DFT results

AlN (wurtzite), Sr content 4.17% and Sn content 4.17% of cation sites (zero external stress, random alloy modelled by one Al₄₄Sr₂Sn₂N₄₈ SQS, no domain walls) was studied in DFT-r2SCAN (remark: not checked against measurements), where its elastic stiffness constant C11 equals 361 GPa, its elastic stiffness constant C12 equals 132 GPa, its elastic stiffness constant C13 equals 106 GPa, its elastic stiffness constant C33 equals 344 GPa and its elastic stiffness constant C44 equals 108 GPa.

The etch step (*N)2SiF2 + FNO(g) → (*N)SiF3 + *N(NO) (FNO breaking the Si-N back bond; once the site has reacted with 1 HF) on amorphous Si₃N₄ surface with 4.3 F/nm² and 4.3 NH/nm² (fourfold-coordinated Si, initially 1.58/1.58 Å from its F neighbors and 1.72/1.74 Å from its N neighbors, 1.72 Å bond dissociates, 1.16 nm² simulation cell) was studied in HSE06-D3(BJ)//r²SCAN+rVV10 (remark: its edge-sharing tetrahedra may be unusually reactive; one patch of a glass that a learned potential made; one site of one small amorphous model; the surface is metastable, as it has a lower form), where its theoretical gap between the highest occupied and lowest unoccupied levels of the thin slab with adsorbed products, including surface states equals 4.10 eV.